At the RPBE//rev-vdW-DF2 level, BH$_3$ on acac-precovered Ru(0001) (2.5 acac/nm²) (1.59 nm² cell, acac: acetylacetonate) (remark: the same calculation in rev-vdW-DF2 missed its lab check on clean surfaces; the clean surface's cell may differ in width) shows a shift in adsorption energy vs. the clean surface (positive if weaker) of 0.40 eV.
At the r2SCAN+rVV10//rev-vdW-DF2 level, H$_2$ on Br-precovered Mo(110) (3.6 Br/nm²) (simulation cell of 1.12 nm² in the surface plane) (remark: the same calculation in rev-vdW-DF2 missed its lab check on clean surfaces; it may split as it lands) shows a shift in adsorption energy vs. the clean surface (positive if weaker) of 0.05 eV.
At the rev-vdW-DF2 level, NH2NH adsorbed on Ir(111) precovered with 1.9 acac per nm² (1.61 nm² cell, acac: acetylacetonate) (remark: this method missed its lab check on clean surfaces; the clean surface's cell may differ in width) shows a shift in adsorption energy vs. the clean surface (positive if weaker) of 0.36 eV.
According to RPBE//rev-vdW-DF2, Al(C2H5)3 adsorbed on Al-terminated θ-CuAl2(001) precovered with 1.1 dmap per nm² (1.83 nm² cell, dmap: 1-dimethylamino-2-propoxide) (remark: the same calculation in rev-vdW-DF2 missed its lab check on clean surfaces; it may split as it lands; the clean surface's cell may differ in width) has a shift in adsorption energy vs. the clean surface (positive if weaker) of 0.09 eV.
According to rev-vdW-DF2, NH$_2$ on Rh(111) at an initial Cp coverage of 1.9 nm⁻² (simulation cell of 1.57 nm² in the surface plane) (remark: this method missed its lab check on clean surfaces; the clean surface's cell may differ in width) has a shift in adsorption energy vs. the clean surface (positive if weaker) of 0.17 eV.